DFT results

We ran ωB97M-V//ωB97X-D3(BJ) on the gas-phase protolysis Ni(EtCp)2 + CH3OH → Ni(CH3O)(EtCp) + EtCpH (EtCpH: 1-ethylcyclopentadiene) and found that its transmission coefficient κ (Eckart tunneling, highest TS, 100 °C) is 1, its transmission coefficient κ (Eckart tunneling, highest TS, 200 °C) is 1, its transmission coefficient κ (Eckart tunneling, highest TS, 300 °C) is 1 and its transmission coefficient κ (Eckart tunneling, highest TS, 400 °C) is 1.

When the protonolysis reaction MoOCl2F2(g) + HF(g) → MoOClF3(g) + HCl(g) is calculated with ωB97M-V//ωB97X-D3(BJ), the transmission coefficient κ (Eckart tunneling, highest TS, 100 °C) is 1.2, the transmission coefficient κ (Eckart tunneling, highest TS, 200 °C) is 1.1, the transmission coefficient κ (Eckart tunneling, highest TS, 300 °C) is 1.1 and the transmission coefficient κ (Eckart tunneling, highest TS, 400 °C) is 1.

When the gas-phase protolysis Ni(CH2CHCH2)Cp + CH3C(O)OH → Ni(CH3C(O)O)Cp + CH3CHCH2 is calculated with ωB97M-V//ωB97X-D3(BJ), the triplet-path quantum tunneling correction factor (Eckart method, highest TS, T = 100 °C) is 3.1, the triplet-path quantum tunneling correction factor (Eckart method, highest TS, T = 200 °C) is 2, the triplet-path quantum tunneling correction factor (Eckart method, highest TS, T = 300 °C) is 1.6 and the triplet-path quantum tunneling correction factor (Eckart method, highest TS, T = 400 °C) is 1.4.

We ran ωB97M-V//ωB97X-D3(BJ) on the gas-phase silylation Rh(Me-amd)(CO)2 + Si2H6 → Rh(SiH3)(CO)2 + SiH3N(C(CH3)(NCH3))(CH3) (Me-amd: N,N'-dimethylacetamidinate) and found that its transmission coefficient κ (Eckart tunneling, highest TS, 100 °C) is 1, its transmission coefficient κ (Eckart tunneling, highest TS, 200 °C) is 1, its transmission coefficient κ (Eckart tunneling, highest TS, 300 °C) is 1 and its transmission coefficient κ (Eckart tunneling, highest TS, 400 °C) is 1.

When the gas-phase protolysis MoCl3F + HF → MoCl2F2 + HCl is calculated with ωB97M-V//ωB97X-D3(BJ), the transmission coefficient κ (Eckart tunneling, highest TS, 100 °C) is 1, the transmission coefficient κ (Eckart tunneling, highest TS, 200 °C) is 1, the transmission coefficient κ (Eckart tunneling, highest TS, 300 °C) is 1 and the transmission coefficient κ (Eckart tunneling, highest TS, 400 °C) is 1.

We ran ωB97M-V//ωB97X-D3(BJ) on the gas-phase protolysis RuCl2(CO)3 + N2H4 → Ru(NH2NH)Cl(CO)3 + HCl and found that its transmission coefficient κ (Eckart tunneling, highest TS, 100 °C) is 1, its transmission coefficient κ (Eckart tunneling, highest TS, 200 °C) is 1, its transmission coefficient κ (Eckart tunneling, highest TS, 300 °C) is 1 and its transmission coefficient κ (Eckart tunneling, highest TS, 400 °C) is 1.

When WO2Cl2(g) + HN(CH3)2(g) → WO2(N(CH3)2)Cl(g) + HCl(g) is calculated with ωB97M-V//ωB97X-D3(BJ), the transmission coefficient κ (Eckart tunneling, highest TS, 100 °C) is 1.1, the transmission coefficient κ (Eckart tunneling, highest TS, 200 °C) is 1.1, the transmission coefficient κ (Eckart tunneling, highest TS, 300 °C) is 1 and the transmission coefficient κ (Eckart tunneling, highest TS, 400 °C) is 1.

We ran ωB97M-V//ωB97X-D3(BJ) on the gas-phase abstraction W((CH3)3CN)2(N(CH3)2)2 + H → W(CH3C(CH2)(CH3)N)((CH3)3CN)(N(CH3)2)2 + H2 and found that its transmission coefficient κ (Eckart tunneling, highest TS, 100 °C) is 3.5, its transmission coefficient κ (Eckart tunneling, highest TS, 200 °C) is 2.1, its transmission coefficient κ (Eckart tunneling, highest TS, 300 °C) is 1.7 and its transmission coefficient κ (Eckart tunneling, highest TS, 400 °C) is 1.5.

When the oxidative addition of NH3 to Rh(hfac)(CO)2 in the gas phase, giving RhH(hfac)(NH2)(CO)2 (hfac: hexafluoroacetylacetonate) is calculated with ωB97M-V//ωB97X-D3(BJ), the transmission coefficient κ (Eckart tunneling, highest TS, 100 °C) is 2.2, the transmission coefficient κ (Eckart tunneling, highest TS, 200 °C) is 1.6, the transmission coefficient κ (Eckart tunneling, highest TS, 300 °C) is 1.4 and the transmission coefficient κ (Eckart tunneling, highest TS, 400 °C) is 1.3.

We ran ωB97M-V//ωB97X-D3(BJ) on the protonolysis reaction AlH(CH3)Cl(g) + H2(g) → AlH2Cl(g) + CH4(g) and found that its transmission coefficient κ (Eckart tunneling, highest TS, 100 °C) is 6, its transmission coefficient κ (Eckart tunneling, highest TS, 200 °C) is 2.7, its transmission coefficient κ (Eckart tunneling, highest TS, 300 °C) is 1.9 and its transmission coefficient κ (Eckart tunneling, highest TS, 400 °C) is 1.6.

We ran ωB97M-V//ωB97X-D3(BJ) on the gas-phase protolysis GeH3OCH3 + CH3OH → GeH2(OCH3)2 + H2 and found that its transmission coefficient κ (Eckart tunneling, highest TS, 100 °C) is 3.2, its transmission coefficient κ (Eckart tunneling, highest TS, 200 °C) is 2, its transmission coefficient κ (Eckart tunneling, highest TS, 300 °C) is 1.6 and its transmission coefficient κ (Eckart tunneling, highest TS, 400 °C) is 1.4.